When LaRh2Si2C (space group I4/mmm) is calculated with r2SCAN+SOC, the volume is 16 Å³/atom.
We ran r2SCAN meta-GGA on CdK$_2$S$_4$Sn (space group I-4, tetragonal) (at 0.5 GPa) and found that its volume is 28 Å³/atom.
When RbKPdBr2Cl2 (space group P2/m) is calculated with HSE06 hybrid DFT, the mean distance from Br to its nearest neighbour is 2.450 Å and the mean distance from Cl to its nearest neighbour is 2.312 Å.
When In3NAs2 (space group P3m1) is calculated with v2-sregTM, the density of states within about 0.2 eV of the Fermi level is 0.123 states/eV per atom.
We ran PET-OMAD-S (machine-learned potential) on ScIn2AlN4 (space group R-3m) (at 4 GPa) and found that its volume is 11 Å³/atom.
We ran r2SCAN meta-GGA on MgZn3S2Te2 (space group C2) (-0.8% uniaxial strain along [100]) and found that its lowest optical phonon at the zone centre (negative if imaginary) is 69.40 cm⁻¹.
We ran HSE06 hybrid DFT on In$_2$LaO$_6$Sc (space group R-3, rhombohedral) (+1.6% uniaxial strain parallel to [11-20]) and found that its theoretical band gap is 4.3 eV.
When AgCuSiTe$_4$Zn (space group I-4, tetragonal) is calculated with DFT (PBEsol), the energy of formation is -0.1 eV/atom.